rev-vdW-DF2//r2SCAN+rVV10 gives the reaction O-Mn(C5H5)* + N2H4 → O-Mn(NHNH2)* + CpH (co-reactant's ligand exchange; following O-H* + MnCp2 → O-Mn(C5H5)* + CpH; the grafted Mn is bonded to one O and one OH of the surface) on α-cristobalite SiO<sub>2</sub>(101) surface with a single-silanol density of 4.9 nm⁻² (1.63 nm² surface cell) (remark: r2SCAN+rVV10 missed its lab check on barriers; other bonds change too; the reference surface isn't in its lowest form) a reverse barrier from the adsorbed products of 0.55 eV and an overall kinetic barrier for reaction and desorption (largest cumulative climb between any state and a later one) of 1.23 eV.